unsupported 12-cation-layer (011) slab cleaved from ferroelectric o-ZrO2 (Pca21), c-axis polarization, 38 Å² cell, 3 H2O added to each surface, 1 H⁺ relocated from the positively poled to the negatively poled surface by r2SCAN+rVV10 (remark: not checked against measurements) => cation interlayer relaxation Δd_7,8 vs. bulk (counted from the P+ surface) -0.2 %, cation interlayer relaxation Δd_8,9 vs. bulk (counted from the P+ surface) 0.2 %, cation interlayer relaxation Δd_9,10 vs. bulk (counted from the P+ surface) -0.3 %, cation interlayer relaxation Δd_10,11 vs. bulk (counted from the P+ surface) 1.4 %